compound, space group, case, method, result
CaNiCu3Al, Amm2, -, r2SCAN meta-GGA, calculated E_gap 0.00 eV
ZnUO4, R-3m, "temperature: 600, doping: 20", a constant relaxation time in r2SCAN with spin-orbit coupling, "n-type Seebeck coefficient S (CRTA, n = 10²⁰ cm⁻³, T = 600 K) -488 μV K⁻¹; CRTA Seebeck coefficient α at a p-type carrier density of 10²⁰ cm⁻³ and 600 K 492 μV K⁻¹"